Simulation summary

Zr2Se3S, sheet, +3% biaxial strain in its plane | LDA (VWN) | hole mass (harmonic mean over directions): 0.187 m_e
Cd3Se2Te (space group Cmc2_1), -3.6% [100] uniaxial strain | DFT-PBEsol (remark: without LO-TO splitting) | highest zone-center phonon: 190 cm-1
D022 TiAl3 | rSCAN | volume: 15.6 Å³/atom
SmLaSb2Te2 (space group P4mm), +1.5% biaxial strain in the (100) plane, other dimensions held | DFT-PBEsol | mean distance to the nearest neighbour: 3.164 Å | shortest distance from La to its first shell of neighbours: 3.214 Å | longest distance from La to its first shell of neighbours: 3.449 Å
PbTiO3, sheet | DFT-HSE06 | theoretical band gap: 4.11 eV
Mg2ZrTiO6 (space group P4/mmm) | DFT-PBE | density: 3.747 g/cm³ | mean distance to the nearest neighbour: 2.120 Å | lattice constant a: 5.604 Å | lattice constant c: 4.004 Å | mean distance from the Mg site to its 12 nearest neighbours: 2.812 Å
Pb2Nb2O7 pyrochlore | DFT-r2SCAN (remark: doubtful: it includes the strain energy of another functional's geometry) | formation energy: -2.29 eV/atom
CuPt-type GaAs0.5Sb0.5, +1.5% [0001] uniaxial strain | DFT-r2SCAN | mean transverse strain: -0.266 %
LaScSn (space group I4/mmm) | DFT-PBE | theoretical band gap: 0.00 eV
ScSbSeTe2, 2D form, uniaxial strain of +1% parallel to the shortest primitive vector | DFT-PBE | theoretical smallest direct gap: 0.847 eV
SiSn (space group Pmma), +0.75% biaxial strain in the (001) plane | DFT-PBE (remark: doubtful) | density of states within about 0.2 eV of the Fermi level: 0.062 states/eV per atom
SrCaS2 (space group P4/mmm) | DFT-r2SCAN | lattice constant a: 4.161 Å | lattice constant c: 5.882 Å | density: 3.127 g/cm³ | mean distance to the nearest neighbour: 2.941 Å